Calculated properties

1. Na2O2Pd (space group Immm, No. 71): r2SCAN+rVV10 ΔE_f -1.3 eV/atom
2. GdI6Y (space group R-3, No. 148): r2SCAN+rVV10 ΔE_f -1.6 eV/atom